crystal; symmetry; case; functional; WF [eV]
Cu2Se3 (010) surface; No. 51; -; r²SCAN; 5.38
CoAl6Ge2 (10-10) surface; No. 189; spin-unpolarized; r²SCAN+rVV10; 4.09
Pt3Si2 (130) surface; No. 63; -; r²SCAN; 5.07
La2GdO3 (10-12) surface; No. 164; -; r²SCAN; 2.59